DFT results

## ordered Sc₀.₇₅Ga₀.₂₅N in #47, (010) biaxial strain, ε = +0.8%
PBEsol results
energy relative to the unstrained cell: 1.676 meV/atom
mean in-plane stress, positive in tension: 3.321 GPa

## SnZnP₂ in #115, (001) biaxial strain, ε = -1%
r2SCAN results
energy relative to the unstrained cell: 1.782 meV/atom
mean in-plane stress, positive in tension: -1.212 GPa

## rock-salt CdS in Fm-3m, +2% biaxial strain in the (001) plane, other dimensions held
AM05 results
energy relative to the unstrained cell: 8.943 meV/atom
mean in-plane stress, positive in tension: 3.368 GPa

## cubic perovskite TiSrO₃, +1.12% shear deformation between [110] and [001]
SCAN+rVV10 results
energy relative to the unstrained cell: 0.612 meV/atom
shear stress: 1.451 GPa

## Ni2GeO4 in Fd-3m, -1% biaxial strain in the (001) plane
PET-OMat-S (machine-learned potential) results
energy relative to the unstrained cell: 1.724 meV/atom
mean in-plane stress, positive in tension: -2.702 GPa

## Zn₂CdMgBa₂Se₆ in #12, (010) biaxial strain, ε = -1.6%
r2SCAN results
energy relative to the unstrained cell: 2.843 meV/atom
mean in-plane stress, positive in tension: -1.121 GPa

## Zn₂Cd₃Se₂Te₃ in #160, (0001) biaxial strain, ε = +1.5%
r2SCAN results
energy relative to the unstrained cell: 3.640 meV/atom
mean in-plane stress, positive in tension: 1.273 GPa

## akimotoite (MgSiO₃) in #148, +1.5% strain along the [1-100] axis, no transverse cell relaxation
PET-MAD-S 1.6 (machine-learned potential) results
energy relative to the unstrained cell: 2.706 meV/atom
uniaxial stress, positive in tension: 6.487 GPa

## Al₂GaScN₄ in #156, uniaxial strain ε = +1% along [0001]
PBEsol results
energy relative to the unstrained cell: 0.875 meV/atom
uniaxial stress, positive in tension: 2.449 GPa

## PbK₂STe in #11, +2.4% shear deformation between [100] and [010]
PBEsol results
energy relative to the unstrained cell: 0.231 meV/atom
shear stress: 0.081 GPa

## Sc2SiGeO7 in Cm, -2.25% biaxial strain in the (001) plane, other dimensions held
rigid-ion Morse (force field) results
energy relative to the unstrained cell: 14.52 meV/atom
mean in-plane stress, positive in tension: -9.009 GPa

## In₂Ca₂S₅ in #164, (0001) biaxial strain, ε = -0.8%
rVV10 results
energy relative to the unstrained cell: 0.933 meV/atom
mean in-plane stress, positive in tension: -0.738 GPa